First-principles data

At the TM level, the (112̄0) AgAuPdSn surface [P3m1, No. 156] (slab thickness = 7.7 Å) shows a DOS near E_F (about ±0.2 eV) of 0.388 states/eV per atom.

According to r2SCAN+SOC, AuIn₈ [I4/mmm, No. 139] has a DOS near E_F (about ±0.2 eV) of 0.410 states/eV per atom.

At the LDA level, the (110) AgZn₄ surface [I4/m, No. 87] (slab thickness = 13.0 Å) shows a DOS near E_F (about ±0.2 eV) of 0.318 states/eV per atom.

According to r²SCAN, the (100) surface of Ir3Zn7 [C2/m] (20.0 Å film) has a DOS near E_F (about ±0.2 eV) of 0.309 states/eV per atom.

At the r2SCAN+SOC level, YPtAg₂ [I4/mmm, No. 139] shows a DOS near E_F (about ±0.2 eV) of 0.312 states/eV per atom and an average Fermi velocity of 6.150 10⁵ m/s.

According to r²SCAN, the (101̄0) SrIrZn₂ surface [P6₃/mmc, No. 194] (slab thickness = 3.7 Å) (remark: doubtful) has a DOS near E_F (about ±0.2 eV) of 0.298 states/eV per atom.

At the GGA-PBEsol level, MnFe₈ [I4/mmm, No. 139] shows a DOS near E_F (about ±0.2 eV) of 1.027 states/eV per atom, a spin polarisation near the Fermi level of 45.45 %, a G_H of 110.5 GPa, an E_VRH of 285.7 GPa, a C11 of 324.6 GPa and a C12 of 186.2 GPa.

At the LDA level, ScNi2Ga [Fm-3m] shows a DOS near E_F (about ±0.2 eV) of 0.600 states/eV per atom and an average Fermi velocity of 4.786 10⁵ m/s.